Simulation summary

Compound & Symmetry & System & Theory & Remark & Result & experiment \\
\hline
Cd₃PbS₃Se & Amm2 & - & TASK & - & strong-absorption edge at α = 10 × 10⁴ cm⁻¹ 3.327 eV; optical reflectance for 589 nm light 16.40 %; optical constant n at 589 nm 2.361; imaginary refractive index (589 nm) 0.000; optical constant n at 193 nm 2.422; imaginary refractive index (193 nm) 1.727 & - \\
NbCo6Ti5 & Cmmm & - & SevenNet-l3i5 (machine-learned potential) & - & ΔHf -0.37 eV atom⁻¹ & - \\
ordered Ga₀.₂Al₀.₈As₀.₈Sb₀.₂ & Imm2 & -0.75% (001) biaxial strain & HSE06 & - & calculated bandgap energy 1.66 eV & - \\
BaCaMnO₄ & I4mm & - & mBJ & - & maximum site-projected spin moment 2.496 Bohr magnetons & - \\
Ag₃CuAl₄Te₈ & P4̄ & - & WC & - & orientationally averaged effective hole mass (harmonic average) 0.272 m_0 & - \\
LiVPtZn & F4̄3m & - & PET-OMat-S (machine-learned potential) & - & frequency of the lowest Γ-point optical mode (negative values denote imaginary frequencies) 184.3 cm^-1 & - \\
CH₄N₂O & Pnma & - & rVV10 & - & average electron effective mass 0.88 m_0 & - \\
1T-PtSe2 & P-3m1 & +1.5% biaxial strain in the (0001) plane & r2SCAN+D3(BJ) & - & N(E) within ~0.2 eV of EF 0.215 states/eV per atom; average vF 3.836 10⁵ m/s; E_strained − E_unstrained 4.984 meV/atom; average in-plane stress (σxx + σyy)/2 (tensile > 0) 2.541 GPa & - \\
Al3Ga & Pm-3m & - & HISS & - & average vF 14.57 10⁵ m/s; Voigt–Reuss–Hill shear modulus 13.28 GPa; Hill-averaged Young's modulus 37.70 GPa; elastic stiffness c11 88.88 GPa; elastic stiffness c12 72.72 GPa; elastic stiffness c44 18.52 GPa & - \\
hexachlorobenzene (C₆Cl₆) & - & - & HSE06+D3(BJ) & - & calculated lowest direct band-gap energy E_dir 4.616 eV & - \\
ScTaCoSi2 & C2/m & -1% biaxial strain in the (010) plane & MS-B86bl & - & calculated bandgap energy 0.00 eV & - \\
BiO2 & C2/c & - & GW (G0W0 from r2SCAN) & - & calculated bandgap energy 2.39 eV & optical gap = 2.0 eV (monoclinic, powder, UV-Vis diffuse reflectance) \\
marcasite FeS₂ & Pnnm & uniaxially strained by -1.2% along [010] & HSE06 & - & calculated bandgap energy 2.23 eV & - \\
YInIr₂O₇ & Imma & - & HSE06 & - & volume per atom 11.5 Å³ per atom & - \\
Tl3PoF & Pm-3m & - & PET-MAD-S 1.6 (machine-learned potential) & - & bulk modulus K 28 GPa & - \\
SnPtS4 & P3m1 & -3% biaxial strain in the (0001) plane, other dimensions held & GW (G0W0 from PBEsol) & - & calculated bandgap energy 1.25 eV & - \\
Na₃P & Pm3̄m & - & WC & - & ΔHf -0.21 eV atom⁻¹ & Na3P (Na3As type, P63/mmc): formation enthalpy = -32 kcal/mol, or -0.347 eV/atom \\
Nb₂MnFeIr₂Al₂ & P4̄m2 & -0.75% (001) biaxial strain & PBEsol & - & length of lattice vector a 4.248 Å; c lattice constant 6.119 Å; crystallographic density Dx 11.06 g/cc; mean NN distance 2.615 Å; minimum distance from Fe to its nearest neighbors 2.613 Å; longest center-to-vertex distance in the Fe coordination polyhedron 2.618 Å & - \\
Nb₄CrFe₃ & P4/mmm & - & PET-OMat-S (machine-learned potential) & - & Voigt–Reuss–Hill shear modulus 55.17 GPa; Hill-averaged Young's modulus 150.8 GPa; elastic stiffness c11 274.3 GPa; elastic stiffness c12 152.0 GPa; elastic stiffness c13 145.3 GPa; elastic stiffness c33 269.2 GPa & - \\
PbHg2Te3 & P-3m1 & at 3 GPa & revTPSS & - & volume per atom 28.1 Å³ per atom & - \\
SnC & P6₃mc & uniaxially strained by -1.6% along [112̄0] & HSE06@PBE & - & calculated bandgap energy 1.56 eV & - \\
Ge7Si & P-4m2 & -1% uniaxial strain along [100] & GFN1-xTB (tight binding) & - & volume per atom 23.9 Å³ per atom & - \\
NpCuTe2 & P21/c & - & PET-OMat-S (machine-learned potential) & doubtful: it relaxed to a cell whose proportions differ from the given one's by over 8% & ΔHf -0.45 eV atom⁻¹ & - \\
orthorhombic SrCuO₂ & - & +2% [010] uniaxial strain, lateral dimensions fixed & PBEsol & - & N(E) within ~0.2 eV of EF 0.724 states/eV per atom; near-EF spin polarization -2.34 %; maximum site-projected spin moment 0.151 Bohr magnetons & - \\
Cs₂InCl₅ & P4/mmm & - & LDA & doubtful & orientationally averaged effective hole mass (harmonic average) 1.805 m_0 & - \\
TeS2 & P212121 & - & HSE06+D3(BJ) & - & calculated lowest direct band-gap energy E_dir 1.599 eV & - \\
NbW₅Mo₂ & I4/mmm & - & PET-OMat-S (machine-learned potential) & - & volume per atom 16.3 Å³ per atom & - \\
Co₄Cu₅ & I4/mmm & - & PBEsol & - & ΔHf 0.14 eV atom⁻¹ & - \\
Ta₄AlW₅ & P4/mmm & -2.4% (100) biaxial strain & r2SCAN & - & N(E) within ~0.2 eV of EF 0.637 states/eV per atom; E_strained − E_unstrained 23.88 meV/atom; average in-plane stress (σxx + σyy)/2 (tensile > 0) -10.21 GPa & - \\
Ti₂Te & P6₃/mmc & - & r2SCAN & - & elastic stiffness c33 218.7 GPa; elastic stiffness c44 76.08 GPa; ν (Hill average) 0.255; polycrystalline P-wave velocity 5.342 km s⁻¹; vt (polycrystal) 3.064 km s⁻¹; Debye temperature ΘD from the average sound velocity 372.2 K & - \\
Pt & - & uniaxially strained by -3.6% along [001] & PET-MAD-S 1.6 (machine-learned potential) & - & E_strained − E_unstrained 2.575 meV/atom; σ (uniaxial, tension positive) -1.449 GPa & - \\
PdNi₆Si₄ & P3m1 & - & r2SCAN-L & - & N(E) within ~0.4 eV of EF 0.503 states/eV per atom & - \\